First-principles data

compound & system & method & remark & C_Q(¹¹⁵In) [MHz] \\
\hline
amorphous In-Ga-Zn oxide (In:Ga:Zn = 4:2:3) & In atom (bonded to 4 O; to 5 O without the defect; 2.03 Å from the defect) at an O vacancy with one H 3.7 Å away (charge -1; as H on metal; the missing O was bonded to 1 In, 1 Ga and 2 Zn; the metals nearest to the vacant site are Zn at 1.6 Å, In at 2.0 Å, In at 2.2 Å, Zn at 2.3 Å and Ga at 3.0 Å) & HSE06 on r²SCAN geometries & such values missed their lab check, which had only other elements; a learned potential made the glass; it may ionize in a larger cell; metals trap two of the electrons, and in HSE06 such forms are almost never as stable as charge +1 & -81 \\